Crystal & Space group & Method & Remark & Result & lab value \\
\hline
Cu2CdSnTe4 & I-42m & HSE06 with spin-orbit coupling where it matters, at 300 K & - & density-of-states mass of the holes in HSE06 0.41 mₑ & - \\
(010)-oriented orthorhombic Ca₃Cu₄ surface & Cmcm & r2SCAN meta-GGA & - & adsorption energy of F by r2SCAN -3.012 eV & - \\
monoclinic Nb₂O₅ & C2/m & HSE06 hybrid DFT & - & formation energy -2.67 eV/atom & Nb2O5 (phase not stated): formation enthalpy -1903.3 kJ/mol \\
orthorhombic Ba₅In₂Bi₆ & Pbam & r²SCAN+rVV10 & - & shear modulus 18 GPa; Young's modulus 46 GPa & - \\
rhombohedral Ca₂PF & R3̄m & HSE06 hybrid DFT & - & theoretical least direct gap 1.98 eV & - \\
tetragonal Cu₂InBSe₄ & I4̄2m & r2SCAN meta-GGA & no self-trapped carrier was found & hole self-trapping energy 0.00 eV & - \\
rhombohedral Ba₉Y₂Si₆O₂₄ & R3̄ & r2SCAN meta-GGA & - & bulk modulus 80 GPa & - \\
tetragonal HfCuSiAs & P4/nmm & r2SCAN meta-GGA & - & shear modulus 81 GPa; Young's modulus 203 GPa & - \\